A surface Ti atom (bonded to 8 Si, and to S of the adsorbate; 0.1 Å below the adsorbate-free surface's top heavy atom) beside reacted SF4 (split into S (on Si and Ti), 3 × F (on Ti) and F (on Si and Ti)) on bare, unpassivated (001) surface of the C54 polymorph of TiSi₂ (coverage 0.64 per nm²) was studied in PBEsol ΔSCF on r2SCAN+rVV10 geometries (remark: its lab check passed, but had no case like this; the thin slab distorts; the surface is metastable, as it has a lower form; other products may be lower), where its ΔBE(Ti 2p3/2) vs. the substrate peak equals 0.41 eV.
Within PBEsol ΔSCF on r2SCAN+rVV10 geometries, a surface Ti atom (bonded to 4 O, and to 2 O of the adsorbate; 1.4 Å below the adsorbate-free surface's top heavy atom) beside the adsorbed product of the step OH* + H2O2 → OOH* + H2O on surface-hydroxylated anatase TiO₂(001) (4.7 OH_t/nm²) (coverage 0.78 per nm²) (remark: the real surface's full reconstruction is left out; the product may have lower forms; less sure for a transition metal in a compound) is found to have a ΔBE(Ti 2p3/2) vs. the substrate peak of -0.30 eV.
Within RPBE ΔSCF on r2SCAN+rVV10 geometries, a surface Ti atom (bonded to 5 N, and to C of the adsorbate; 0.1 Å below the adsorbate-free surface's top heavy atom) beside the adsorbed product of the step CCTBA → CO* + C11H10Co2O5* (CCTBA dissociates at its Co-C bond) on pristine TiN (100) facet (coverage 0.86 per nm²) (remark: its lab check passed, but had no case like this; the product may have lower forms) is found to have a ΔBE(Ti 2p3/2) vs. the substrate peak of -0.10 eV.